First-principles data

crystal, case, theory, remark, ¹⁷O quadrupolar coupling constant C_Q [MHz]
low-density amorphous InGaZnO₄ (5.53 g/cm³), "O atom (bonded to 1 In, 1 Ga and 2 Zn; 2.71 Å from the defect) at an O vacancy (charge 0; the missing O was bonded to 1 In, 1 Ga and 1 Zn; nearest metals Zn at 1.4 Å, Ga at 1.7 Å, In at 1.9 Å, Zn at 2.8 Å and Zn at 3.4 Å)", LAK on r2SCAN geometries, such values missed their lab check; a learned potential made the glass, -2.79